r2SCAN run on orthorhombic holmium vanadium boride HoVB4 (Pbam) (remark: 4f moments left out) finished: net magnetic moment μ = 0.00 μ_B/atom
r2SCAN run on monoclinic Ti-V-Mo compound Ti3VMo (P21/m) finished: net magnetic moment μ = 0.00 μ_B/atom